First-principles data

Pd5Sn in Cmmm by HSE06 → density of states within about 0.4 eV of the Fermi level 0.424 states/eV per atom
rhombohedral perovskite KNbO3, Y_K, sublattice concentration 1/7 by HSE06 → calculated widest gap near the Fermi level 3.125 eV, calculated gap between filled and empty levels 0.000 eV
Cu5GePt2 in Pbam, Va_Ge^{0}, 32-atom simulation cell, with respect to the elemental phases by PBEsol (remark: doubtful) → defect formation energy 1.40 eV
LaAl3Si in I4mm, neutral Al-on-Si antisite, 25-atom cell by r2SCAN → density of states within about 0.4 eV of the Fermi level 0.416 states/eV per atom
LaPt2Ge in Pnma, (110) surface, 7.7 Å film by PBEsol → surface energy 1.18 J/m2
ZrTi3Ge2 in I4mm, (100) surface, 3.7 Å film by r2SCAN → mean distance to the nearest neighbour 2.610 Å, distance between the film's outermost nuclei 2.192 Å, shortest distance between two atoms 2.517 Å
FH3K2Mg(001) surface in Immm, 13.3 Å slab by PBEsol → ionization energy 3.68 eV
Se2TaTe2Zr in P-3m1 by r2SCAN (remark: doubtful: it includes the strain energy of another functional's geometry) → energy of formation -0.98 eV/atom
HHfISe in R3m by HSE06+D3 → volume 20.4 Å³/atom
NbTe4W in Cm, two-dimensional structure, thickness 1 layer by rev-vdW-DF2 → calculated band gap 0.00 eV
CN4Nb8 in P4/mmm, Cl_C, sublattice concentration 1/4 by HSE06 → density of states within about 0.4 eV of the Fermi level 0.470 states/eV per atom
InN3Sc2(100) surface in P4/nmm, 9.6 Å slab by r2SCAN → electron affinity 3.47 eV
Ag2Au3(110) surface in P4/m, 4.5 Å slab by LDA → calculated band gap 0.00 eV
WMoS3Se, neutral Se vacancy in a sheet, 36-atom cell by HSE12 → calculated widest gap near the Fermi level 1.991 eV, calculated gap between filled and empty levels 1.991 eV
beta-BiO4Ta, Ru_Bi (site 2 of 2), sublattice concentration 1/4 by revTPSS → net spin moment of the cell 3 μB, largest spin moment on one atom 2.309 μB
Fe2Co5Ni5 in C2/m, neutral Ni-on-Co antisite (next to 5 Co, 2 Fe and 5 Ni), 36-atom cell, from the pure elements by MACE-MPA-0 (machine-learned potential) → defect formation energy -0.10 eV